Computed values

According to DFT-LDA, CsBiF4 (P4/mmm) has a theoretical band gap of 3.34 eV. According to hybrid DFT (HSE06), Sr2Ni2Ru2Si3Ge (C2) (-1.5% biaxial strain in the (001) plane) has a theoretical band gap of 0.00 eV.